crystal  space group  method  remark  formation energy from the elements [eV/atom]
La₆ZnInC₂  P4/mmm  DFT (PBEsol)  -  -0.2
Mo₄STe₇  P3m1  MACE-MPA-0 (machine-learned potential)  doubtful: it includes the strain energy of another functional's geometry  -0.3
MgZnSe₂  P3m1  revPBE  -  -0.9
MoPtS₄  P3̄m1  PET-MAD-S 1.6 (machine-learned potential)  doubtful: it includes the strain energy of another functional's geometry  -0.4
ZrTa₂C₃  C2/m  PET-MAD-S 1.6 (machine-learned potential)  -  -0.9
Pb₂TiSnO₆  I4mm  MACE-MPA-0 (machine-learned potential)  -  -2.0
Ca₂HfRuO₆  C2/m  vdW-DF2  -  -3.0
HfTa3C4  Pm-3m  vdW-DF-cx  -  -0.8
InFePI  P4mm  MACE-MPA-0 (machine-learned potential)  doubtful: it includes the strain energy of another functional's geometry  0.2
Sr₂CoAg  Pnma  DFT (PBE)  -  0.1
InGa₄ScN₆  Cm  revPBE  doubtful: it includes the strain energy of another functional's geometry  -0.5
Si3CGe2  I-4m2  PET-OMAD-S (machine-learned potential)  -  0.2